First-principles data

- chalcopyrite silver gallium ditelluride, under biaxial strain of +0.5% in the (001) plane: MACE-MPA-0 (machine-learned potential) energy relative to the unstrained cell 0.182 meV/atom, mean in-plane stress, positive in tension 0.185 GPa